According to LAK, CNNbTa (space group Pmma, no. 51) (SL with (m, n) = (1, 1)) has an average DOS within approximately ±0.4 eV of the Fermi level of 0.393 states/eV per atom.

At the HSE06@PBE level, a 2D slab of hafnium disulfide (HfS2) (bilayer, one layer rotated by 180°, S directly above S) shows an EA of 4.9 eV.